DFT results

[LDA] Zr2HfTiO8 (P1), -0.5% biaxial strain in the (100) plane: longest center-to-vertex distance in the Zr coordination polyhedron = 2.226 Å, ε⊥ (normal to the (100) plane) = 0.350 %